DFT results

| crystal | system | method | remark | result |
|---|---|---|---|---|
| hydrogen-passivated Si(100)-2×1 surface with one hydrogen atom on each dimer atom | etch step H2O2(g) → OH (on the site's neighbour Si) + OH (on the site's own Si), with the surface's Si-Si parted (the first reaction of H2O2 near the Si-O back bond of (*O)2(*SiH)SiH; O inserted in two of its back bonds), computational cell spanning 1.18 nm² in the surface plane | transition-state theory on RPBE//r²SCAN+rVV10 | r2SCAN+rVV10 missed its lab check on barriers; another bond may react more easily | log10 of the rate of crossing the barrier in s⁻¹ (from the gas at 1 Torr, per free site, 25 °C) -7.9; log10 of the rate of crossing the barrier in s⁻¹ (from the gas at 1 Torr, per free site, 250 °C) -3.6; log10 of the rate of crossing the barrier in s⁻¹ (from the gas at 1 Torr, per free site, 600 °C) -1.0 |
| β-Si<sub>3</sub>N<sub>4</sub>(0001) bearing 6.0 NH<sub>2</sub> groups and 6.0 NH groups per nm² | reaction N-AlEt2* + NH3 → N-AlEt(NH2)* + C2H6 (co-reactant's ligand exchange; following N-H* + AlEt3 → N-AlEt2* + C2H6; the grafted Al is bonded to one N and two NH2 of the surface), cell cross-section 1.50 nm² parallel to the surface | transition-state theory on rev-vdW-DF2//r²SCAN+rVV10 | r2SCAN+rVV10 missed its lab check on barriers; a higher saddle may lie on the way; a lower path may exist | log10 of the rate of crossing the barrier in s⁻¹ (from the gas at 1 Torr, per free site, 100 °C) -16.4; log10 of the rate of crossing the barrier in s⁻¹ (from the gas at 1 Torr, per free site, 200 °C) -12.5; log10 of the rate of crossing the barrier in s⁻¹ (from the gas at 1 Torr, per free site, 300 °C) -9.9; log10 of the rate of crossing the barrier in s⁻¹ (from the gas at 1 Torr, per free site, 400 °C) -8.0; log10 of the rate constant of crossing the barrier in s⁻¹ (from the adsorbed state, 100 °C) -10.1; log10 of the rate constant of crossing the barrier in s⁻¹ (from the adsorbed state, 200 °C) -5.4 |
| α-cristobalite SiO2(101) with 4.9 single silanols per nm² | etch step (*NH)(*O)2SiF + HCl(g) → (*O)2SiClF···*NH2 (HCl adding across the Si-N back bond; NH in place of one of the site's O neighbours), 1.63 nm² cell | transition-state theory on rev-vdW-DF2//r²SCAN+rVV10 | r2SCAN+rVV10 missed its lab check on barriers | log10 of the rate of crossing the barrier in s⁻¹ (from the gas at 1 Torr, per free site, 25 °C) -6.6; log10 of the rate of crossing the barrier in s⁻¹ (from the gas at 1 Torr, per free site, 250 °C) -2.8; log10 of the rate of crossing the barrier in s⁻¹ (from the gas at 1 Torr, per free site, 600 °C) -0.8; log10 of the rate constant of crossing the barrier in s⁻¹ (from the adsorbed state, 25 °C) -1.6; log10 of the rate constant of crossing the barrier in s⁻¹ (from the adsorbed state, 250 °C) 4.1; log10 of the rate constant of crossing the barrier in s⁻¹ (from the adsorbed state, 600 °C) 7.1 |
| H-covered Si<sub>0.5</sub>Ge<sub>0.5</sub>(001)-2×1, coherently strained to Si (−2.0% in-plane strain) | reaction PH3(g) + H* → PH2* + H2(g) (exchange with a surface group; the two bonds swap partners) at a surface Si atom, cell cross-section 2.36 nm² parallel to the surface | transition-state theory on r²SCAN+rVV10 | not checked against measurements; one random arrangement of the alloy | log10 of the rate of crossing the barrier in s⁻¹ (from the gas at 1 Torr, per free site, 400 °C) -11.3; log10 of the rate of crossing the barrier in s⁻¹ (from the gas at 1 Torr, per free site, 600 °C) -7.9; log10 of the rate of crossing the barrier in s⁻¹ (from the gas at 1 Torr, per free site, 800 °C) -5.8; log10 of the rate of crossing the barrier in s⁻¹ (from the gas at 1 Torr, per free site, 1000 °C) -4.3 |